Simulation summary

r2SCAN meta-GGA predicts that tetragonal SrPdPtH3 (I4mm) has a magnetic moment per atom of 0.00 μ_B/atom.